Ge-site Ir (Ir_Ge) in A15 Nb3Ge (No. 223) (25% Ir substitution) was studied in DFT-HSE06, where its D(E) averaged from about 0.4 eV below to about 0.4 eV above E_F equals 0.731 states/eV per atom. Sc3Hf2NbN6 (No. 12) was studied in DFT-HSE06, where its D(E) averaged from about 0.4 eV below to about 0.4 eV above E_F equals 0.255 states/eV per atom. Ca2MgHf9N3 (No. 164) was studied in DFT-r2SCAN, where its D(E) averaged from about 0.4 eV below to about 0.4 eV above E_F equals 0.669 states/eV per atom and its mixing energy relative to MgHf3N and CaHf3N in the Pm-3m structure equals 15.07 meV per atom. Cr-site Sb (Sb_Cr) in CrMnPd6 (No. 123) (on 1 of 4 sublattice sites) was studied in AM05, where its D(E) averaged from about 0.4 eV below to about 0.4 eV above E_F equals 1.106 states/eV per atom, its spin polarization near the Fermi level equals 31.77 %, its M_tot per cell equals 26.12 μ_B and its maximum spin magnetic moment on a single atom equals 3.884 μ_B. Within optB88-vdW, rock salt ScS is found to have a D(E) averaged from about 0.4 eV below to about 0.4 eV above E_F of 0.553 states/eV per atom. YZn2Al2 (No. 139) was studied in DFT (LDA), where its D(E) averaged from about 0.4 eV below to about 0.4 eV above E_F equals 0.281 states/eV per atom. A neutral Au-site vacancy (V_Au) in MgPtPdAu (No. 47) (32 atoms/cell) was studied in r2SCAN+SOC, where its D(E) averaged from about 0.4 eV below to about 0.4 eV above E_F equals 0.540 states/eV per atom. Zn-site Ga (Ga_Zn) (site 1 of 2) in Ti12AgZn3 (No. 123) (on 1 of 6 sublattice sites) was studied in BEEF-vdW, where its D(E) averaged from about 0.4 eV below to about 0.4 eV above E_F equals 1.330 states/eV per atom. Within DFT-PBEsol, Fe2Pd6CuAg (No. 8) is found to have a D(E) averaged from about 0.4 eV below to about 0.4 eV above E_F of 0.806 states/eV per atom, a spin polarization near the Fermi level of -31.09 % and a maximum spin magnetic moment on a single atom of 3.002 μ_B. Within DFT-r2SCAN, a neutral Ni-on-Ga antisite in Zr2PdNiCu2Ga2 (P-4m2) (32-atom cell) is found to have a D(E) averaged from about 0.4 eV below to about 0.4 eV above E_F of 0.456 states/eV per atom. Nb4Pd4Si3Ge (No. 6) was studied in DFT-r2SCAN, where its D(E) averaged from about 0.4 eV below to about 0.4 eV above E_F equals 0.535 states/eV per atom and its mixing energy relative to NbPdSi and NbPdGe in the Pnma structure equals -0.530 meV per atom. rock salt ScSe (No. 225) was studied in DFT (LDA), where its D(E) averaged from about 0.4 eV below to about 0.4 eV above E_F equals 0.581 states/eV per atom. O-site S (S_O) (site 1 of 3) in γ-Ti3O5 (on 1 of 20 sublattice sites) was studied in DFT-r2SCAN, where its D(E) averaged from about 0.4 eV below to about 0.4 eV above E_F equals 0.665 states/eV per atom. Within DFT-HSE06, Ag-site Au (Au_Ag) (next to 8 Ag, 1 Pd and 3 Pt) in PtPd2Ag6 (No. 12) (16.7% Au substitution) is found to have a D(E) averaged from about 0.4 eV below to about 0.4 eV above E_F of 0.223 states/eV per atom. Sn3Ge3Si10 (No. 8) was studied in DFT-PBEsol, where its D(E) averaged from about 0.4 eV below to about 0.4 eV above E_F equals 0.087 states/eV per atom. W-site Rh (Rh_W) in δ-WN (on 1 of 18 sublattice sites) was studied in BLYP, where its D(E) averaged from about 0.4 eV below to about 0.4 eV above E_F equals 0.454 states/eV per atom. Within rev-vdW-DF2, Y2Ir3Ga (No. 166) is found to have a D(E) averaged from about 0.4 eV below to about 0.4 eV above E_F of 0.637 states/eV per atom. Neutral He at an interstitial site (He_i) in HfCoNi4 (No. 216) (24 atoms/cell) was studied in DFT-r2SCAN, where its D(E) averaged from about 0.4 eV below to about 0.4 eV above E_F equals 0.737 states/eV per atom, its spin polarization near the Fermi level equals -36.47 %, its M_tot per cell equals 10.06 μ_B and its maximum spin magnetic moment on a single atom equals 1.811 μ_B. Cu3ZnAl2 (Imma) was studied in vdW-DF2, where its D(E) averaged from about 0.4 eV below to about 0.4 eV above E_F equals 0.204 states/eV per atom. A neutral Hf antisite on the Ti site (Hf_Ti) in Hf3Ti2In3 (No. 193) (32 atoms/cell) was studied in MS-PBEl, where its D(E) averaged from about 0.4 eV below to about 0.4 eV above E_F equals 0.988 states/eV per atom. LaTa6Sn6 (P6/mmm) was studied in HSE12, where its D(E) averaged from about 0.4 eV below to about 0.4 eV above E_F equals 0.228 states/eV per atom. Ga-site Pb (Pb_Ga) in Y3Pd4Ga4 (No. 12) (on 1 of 12 sublattice sites) was studied in SG4, where its D(E) averaged from about 0.4 eV below to about 0.4 eV above E_F equals 0.559 states/eV per atom. Within DFT-HSE06, Ge-site Pb (Pb_Ge) in MnGaGe (No. 129) (25% Pb substitution) is found to have a D(E) averaged from about 0.4 eV below to about 0.4 eV above E_F of 0.270 states/eV per atom, a spin polarization near the Fermi level of -6.94 %, a M_tot per cell of 15.26 μ_B and a maximum spin magnetic moment on a single atom of 4.071 μ_B. HfZrIrW3 (No. 160) was studied in DFT-PBEsol, where its D(E) averaged from about 0.4 eV below to about 0.4 eV above E_F equals 0.784 states/eV per atom, its Voigt–Reuss–Hill shear modulus equals 86.98 GPa, its Hill Young's modulus E_H equals 233.0 GPa, its highest Gamma-point phonon wavenumber of the calculated cell equals 261.1 1/cm, its Poisson's ratio from the Hill-averaged bulk and shear moduli equals 0.339 and its longitudinal wave speed c_L in a polycrystal equals 4.731 km s⁻¹.